Simulation summary

interstitial hydrogen close to the interface of a HfO2/SiO2 bilayer on (001)-oriented Si0.75Ge0.25 biaxially strained to the Si lattice constant (0.7 Å into the amorphous SiO2 from interface 4, the lower (001) face of Si0.75Ge0.25 against SiO2, bonded to 1 O at charge +1, bonded to 1 Si at charge -1) was studied in HSE06 (remark: one site in one model; not converged with the cell's size; its depth differs with its charge; this method missed its lab check; includes rebonding), where its mass-weighted displacement ΔQ between charge states +1 and -1 equals 23.0 amu^½ Å.

Within scalar-relativistic r2SCAN, a free pair of neutral tungsten and bismuth atoms (μ < 0 if Bi is δ−, lowest-energy electronic solution found) is found to have an electric dipole moment at an internuclear distance of 0.45 Å of -1.77 D, an electric dipole moment at an internuclear distance of 0.5 Å of 0.31 D, an electric dipole moment at an internuclear distance of 0.6 Å of -1.11 D, an electric dipole moment at an internuclear distance of 0.7 Å of -0.67 D, an electric dipole moment at an internuclear distance of 0.8 Å of -0.34 D and an electric dipole moment at an internuclear distance of 0.9 Å of -0.42 D.